Simulation summary

[DFT (PBEsol)] K2Cu3Br5 (C2/m): volume = 24.6 Å³/atom